First-principles data

Experiment gives FeBO3 (R-3c) a refractive index of 2.1 (calcite type, single crystal, at 525 nm). At the r2SCAN+U and HSE06 level, calcite-type FeBO3 [R-3c] shows a high-frequency dielectric constant of 4.42, an ionic dielectric constant of 9.44, an optical index n of 2.10, a Δn of 0.069, a below-gap reflectance of 0.126 and an α_el of 5.73 Å³ per formula unit.

At the hybrid DFT (HSE06) level, hexagonal W₃MoSe₂S₆ [P-6m2] shows a high-frequency dielectric constant of 10.9, an optical index n of 3.30, a Δn of 1.343, a below-gap reflectance of 0.286 and an α_el of 41.1 Å³ per formula unit.

According to hybrid DFT (HSE06), Ca4GeN4 [P-1] has a high-frequency dielectric constant of 5.11, an optical index n of 2.26, a Δn of 0.066, a below-gap reflectance of 0.149 and an α_el of 18.9 Å³ per formula unit.

At the r2SCAN+U and HSE06 level, olivine-type cobalt(III) phosphate shows a high-frequency dielectric constant of 4.18, an ionic dielectric constant of 9.27, an optical index n of 2.04, a Δn of 0.352, a below-gap reflectance of 0.118 and an α_el of 8.23 Å³ per formula unit.